Simulation summary

r²SCAN+U gives Tutton's salt Tl$_2$Fe(SO$_4$)$_2$·6H$_2$O an average net Bader charge per Tl atom of 0.86 e, an average net Bader charge per Fe atom of 1.55 e, an average net Bader charge per H atom of 0.64 e, an average net Bader charge per S atom of 4.06 e and an average net Bader charge per O atom of -1.36 e. r²SCAN+rVV10 predicts that orthorhombic Rb$_2$AuBr (Cmcm) has an average net Bader charge per Rb atom of 0.80 e, an average net Bader charge per Au atom of -0.76 e and an average net Bader charge per Br atom of -0.83 e. r²SCAN+U gives orthorhombic Zr$_{11}$VO$_{24}$ (Pmm2) an average net Bader charge per Zr atom of 2.70 e, an average net Bader charge per V atom of 2.21 e and an average net Bader charge per O atom of -1.33 e. r²SCAN+U gives triclinic NaFe$_4$Mo$_5$O$_{20}$ (P-1) an average net Bader charge per Na atom of 0.90 e, an average net Bader charge per Fe atom of 1.70 e, an average net Bader charge per Mo atom of 2.78 e and an average net Bader charge per O atom of -1.08 e. r²SCAN+rVV10 predicts that triclinic C$_{18}$H$_{15}$ClN$_2$ (P-1) has an average net Bader charge per C atom of 0.11 e, an average net Bader charge per H atom of 0.05 e, an average net Bader charge per N atom of -1.28 e and an average net Bader charge per Cl atom of -0.25 e. r²SCAN+rVV10 gives monoclinic C$_{14}$H$_{18}$Cl$_4$MoN$_2$ (C2/m) an average net Bader charge per N atom of -1.36 e, an average net Bader charge per H atom of 0.06 e, an average net Bader charge per Mo atom of 2.02 e, an average net Bader charge per C atom of 0.14 e and an average net Bader charge per Cl atom of -0.57 e. r2SCAN gives tetragonal Sc$_5$Sn$_3$ (I4/mcm) an average net Bader charge per Sc atom of 1.28 e and an average net Bader charge per Sn atom of -2.13 e. r2SCAN gives monoclinic Ba$_6$Sr$_3$Zn (P2$_1$/m) an average net Bader charge per Ba atom of 0.34 e, an average net Bader charge per Sr atom of -0.11 e and an average net Bader charge per Zn atom of -1.70 e. r2SCAN gives orthorhombic Ti$_{11}$Rh$_4$Pd$_9$ (Cmmm) an average net Bader charge per Ti atom of 1.41 e, an average net Bader charge per Rh atom of -1.31 e and an average net Bader charge per Pd atom of -1.13 e. r²SCAN+rVV10 gives trigonal ErAgP$_2$Se$_6$ (P-31c) an average net Bader charge per Ag atom of 0.36 e, an average net Bader charge per Er atom of 1.88 e, an average net Bader charge per P atom of 0.43 e and an average net Bader charge per Se atom of -0.52 e. r2SCAN gives tetragonal YRuRh$_2$B (P4/mmm) an average net Bader charge per Y atom of 1.73 e, an average net Bader charge per Ru atom of -0.42 e, an average net Bader charge per Rh atom of -0.57 e and an average net Bader charge per B atom of -0.16 e. r²SCAN+rVV10 predicts that triclinic CuTa$_4$S$_8$ (P-1) has an average net Bader charge per Cu atom of 0.57 e, an average net Bader charge per Ta atom of 1.79 e and an average net Bader charge per S atom of -0.96 e. r²SCAN+rVV10 gives C32H32N2O4Zn (C2) an average net Bader charge per N atom of -1.28 e, an average net Bader charge per H atom of 0.04 e, an average net Bader charge per Zn atom of 1.30 e, an average net Bader charge per C atom of 0.15 e and an average net Bader charge per O atom of -1.21 e. r2SCAN predicts that hexagonal Sc$_3$RhAl$_3$Ge$_2$ (P-62m) has an average net Bader charge per Sc atom of 1.52 e, an average net Bader charge per Rh atom of -3.90 e, an average net Bader charge per Al atom of 1.41 e and an average net Bader charge per Ge atom of -2.45 e. r²SCAN+U gives FeRhTeO6 (P42nm) an average net Bader charge per Fe atom of 1.99 e, an average net Bader charge per Rh atom of 1.50 e, an average net Bader charge per Te atom of 3.38 e and an average net Bader charge per O atom of -1.15 e. r2SCAN predicts that tetragonal Ca$_2$Pt$_7$GaSi$_3$ (I-4m2) has an average net Bader charge per Ca atom of 1.44 e, an average net Bader charge per Pt atom of -1.08 e, an average net Bader charge per Ga atom of 0.90 e and an average net Bader charge per Si atom of 1.27 e. r²SCAN+rVV10 predicts that orthorhombic CeSI (Pbca) has an average net Bader charge per Ce atom of 1.89 e, an average net Bader charge per S atom of -1.23 e and an average net Bader charge per I atom of -0.67 e. r²SCAN+rVV10 gives monoclinic K$_2$Pm$_2$ZrS$_6$ (C2/m) an average net Bader charge per K atom of 0.82 e, an average net Bader charge per Pm atom of 1.94 e, an average net Bader charge per Zr atom of 2.24 e and an average net Bader charge per S atom of -1.29 e. r2SCAN predicts that orthorhombic Mg$_5$Pd$_2$Zn$_5$ (Immm) has an average net Bader charge per Mg atom of 1.53 e, an average net Bader charge per Pd atom of -1.76 e and an average net Bader charge per Zn atom of -0.82 e. r²SCAN+rVV10 gives MgSb2Te4 (C2/m) an average net Bader charge per Mg atom of 1.61 e, an average net Bader charge per Sb atom of 0.67 e and an average net Bader charge per Te atom of -0.74 e. r2SCAN predicts that MgPdPtZn (F-43m) has an average net Bader charge per Mg atom of 1.62 e, an average net Bader charge per Pd atom of -0.71 e, an average net Bader charge per Pt atom of -1.39 e and an average net Bader charge per Zn atom of 0.48 e. r²SCAN+rVV10 gives NaTlIn2Cl4 (P2/m) an average net Bader charge per Na atom of 0.89 e, an average net Bader charge per Tl atom of 0.70 e, an average net Bader charge per In atom of 0.78 e and an average net Bader charge per Cl atom of -0.79 e. r2SCAN gives tetragonal Sr$_2$Ag$_4$Sn$_3$Ge (P-4m2) an average net Bader charge per Sr atom of 1.43 e, an average net Bader charge per Ag atom of -0.51 e, an average net Bader charge per Sn atom of -0.16 e and an average net Bader charge per Ge atom of -0.31 e. r2SCAN predicts that tetragonal YZr$_2$InN (P4/mmm) has an average net Bader charge per Y atom of 1.47 e, an average net Bader charge per Zr atom of 1.15 e, an average net Bader charge per In atom of -1.70 e and an average net Bader charge per N atom of -2.06 e.